DFT results

| compound | symmetry | method | result |
|---|---|---|---|
| K2FrH3 | P-3m1 | r2SCAN+rVV10 | volume 25.5 Å³ per atom |
| Ir2RhCo2Ca2B4 | Fmmm | DFT-r2SCAN | electrons per atom (filled shells, Co 3d) 7.9; band centre from the Fermi level (filled shells, Co 3d) -1.65 eV; electrons per atom (filled shells, Rh 4d) 8.3; band centre from the Fermi level (filled shells, Rh 4d) -2.93 eV; electrons per atom (filled shells, Ir 5d) 7.9; band centre from the Fermi level (filled shells, Ir 5d) -3.93 eV |
| MoCeO4Cl | Pc | r2SCAN+U | mean Bader charge (Ce) 2.25 e; mean Bader charge (Mo) 2.84 e; mean Bader charge (O) -1.08 e; mean Bader charge (Cl) -0.75 e |
| Y4SiBiSe2 | P2/m | r2SCAN+rVV10 | states at the Fermi level 0.25 per eV per atom |
| Ga12PdEr4 | Im-3m | DFT-r2SCAN | unscreened plasma energy of free electrons 3.66 eV; lowest plasmon 14.51 eV; plasmonic quality −ε1/ε2 at 633 nm 0.20; sunlight absorbed by an opaque piece 33 %; daylight through a 10 nm film 15 %; mean interband ε2 from 800 to 2500 nm 62 |
| Al3Rh4Mn | Pmmm | DFT-r2SCAN | mean Bader basin volume (Mn) 10.0 Å³; mean Bader basin volume (Rh) 20.4 Å³; mean Bader basin volume (Al) 5.2 Å³ |
| Ba2EuSbO6 | Fm-3m | DFT-r2SCAN | sizes of spin moments (with spin-orbit coupling, Eu) 5.87 μB; net spin moment (with spin-orbit coupling) 5.97 μB per formula unit |
| AgRuH2Cl8 | P-1 | r2SCAN+rVV10 shifted to the HSE06 gap | refractive index at 589 nm (at 4° from c) 1.84; refractive index at 589 nm (nearly perpendicular to the ac plane) 2.52; refractive index at 589 nm (at 10° from a) 2.58 |